Simulation summary

Sc4Ru in R-3m by PBEsol => average volume per atom 20.1 Å^3/atom